Simulation summary

We ran DFT (r2SCAN) on Mg14SnBi (P-6m2) and found that its magnetic moment per atom is 0.00 μ_B/atom.
We ran DFT (PBEsol) on alpha-molybdenum monoboride and found that its magnetic moment per atom is 0.00 μ_B/atom.
We ran DFT (r2SCAN) on rhombohedral Er2Rh3Si (R-3m, #166) (remark: 4f moments left out) and found that its magnetic moment per atom is 0.00 μ_B/atom.
We ran DFT (r2SCAN) on hexagonal ScMnSi (P-62m, #189) and found that its magnetic moment per atom is 0.00 μ_B/atom.
When TlSb (C2/m) is calculated with DFT (r2SCAN), the magnetic moment per atom is 0.00 μ_B/atom.
When hexagonal MgHfB4 (P6/mmm, #191) is calculated with DFT (r2SCAN), the magnetic moment per atom is 0.00 μ_B/atom.
When tetragonal Ba2GdCu3O6 (P4/mmm, #123) is calculated with r²SCAN+U, the magnetic moment per atom is 0.00 μ_B/atom.
We ran DFT (r2SCAN) on tetragonal Ba3Mo2O7 (I4/mmm, #139) and found that its magnetic moment per atom is 0.00 μ_B/atom.
We ran DFT (r2SCAN) on tetragonal GdRuPO (P4/nmm, #129) and found that its magnetic moment per atom is 0.00 μ_B/atom.
When triclinic LiAg6F12 (P-1, #2) is calculated with DFT (r2SCAN), the magnetic moment per atom is 0.16 μ_B/atom.
We ran DFT (r2SCAN) on rhombohedral Rb2Cd(CO3)2 (R-3m, #166) and found that its magnetic moment per atom is 0.00 μ_B/atom.
We ran DFT (PBEsol) on orthorhombic Y2Ge5 (Pmmn, #59) and found that its magnetic moment per atom is 0.00 μ_B/atom.
When Sb2TeSe2 (Pnma) is calculated with r²SCAN+rVV10, the magnetic moment per atom is 0.00 μ_B/atom.
We ran hybrid DFT (HSE06) on HP-bismuth oxide and found that its magnetic moment per atom is 0.00 μ_B/atom.
When SrCa2Ag4 (Immm) is calculated with DFT (r2SCAN), the magnetic moment per atom is 0.00 μ_B/atom.
We ran DFT (r2SCAN) on Cu3Au-type Mn3Sb and found that its magnetic moment per atom is 0.79 μ_B/atom.
When trigonal Zr3Tc2Zn (P-3m1, #164) is calculated with DFT (r2SCAN), the magnetic moment per atom is 0.00 μ_B/atom.
When rhombohedral KHoO2 (R-3m, #166) is calculated with r²SCAN+rVV10 (remark: 4f moments left out), the magnetic moment per atom is 0.00 μ_B/atom.
When rhombohedral Ca8PdAu4 (R-3m, #166) is calculated with DFT (r2SCAN) (remark: the magnetic order is undecided), the magnetic moment per atom is 0.05 μ_B/atom.
We ran DFT (r2SCAN) on orthorhombic Sr2CaSn5 (Cmcm, #63) and found that its magnetic moment per atom is 0.00 μ_B/atom.
When alpha-manganese molybdate (C2/m, #12) is calculated with r²SCANh, the magnetic moment per atom is 0.00 μ_B/atom.
We ran DFT (r2SCAN) on hexagonal AgCd3 (P-6m2, #187) and found that its magnetic moment per atom is 0.00 μ_B/atom.
When tetragonal Li2Ni2C (P4/mmm, #123) is calculated with DFT (r2SCAN), the magnetic moment per atom is 0.16 μ_B/atom.
We ran DFT (r2SCAN) on cubic Ti6IrGa (Pm-3, #200) and found that its magnetic moment per atom is 0.46 μ_B/atom.
When orthorhombic sodium tetrafluoroaluminate (Cmcm, #63) is calculated with r²SCAN+rVV10, the magnetic moment per atom is 0.00 μ_B/atom.
When Ho5CuS4 (I4/m) is calculated with DFT (r2SCAN) (remark: 4f moments left out), the magnetic moment per atom is 0.00 μ_B/atom.
We ran r²SCAN+U on monoclinic Ca4MnO5 (C2/m, #12) and found that its magnetic moment per atom is 0.00 μ_B/atom.
When orthorhombic LiCrVO4 (Imma, #74) is calculated with r²SCAN+U (remark: the magnetic order is undecided), the magnetic moment per atom is 0.00 μ_B/atom.
We ran rev-vdW-DF2 on orthorhombic PNF2 (Cmc21, #36) and found that its magnetic moment per atom is 0.00 μ_B/atom.
When monoclinic Hg8In (C2/m, #12) is calculated with vdW-DF-cx, the magnetic moment per atom is 0.00 μ_B/atom.
We ran r²SCAN+rVV10 on BaBi2O4 (C2/m) and found that its magnetic moment per atom is 0.00 μ_B/atom.
We ran DFT (r2SCAN) on ZrReGe (P-62m) and found that its magnetic moment per atom is 0.00 μ_B/atom.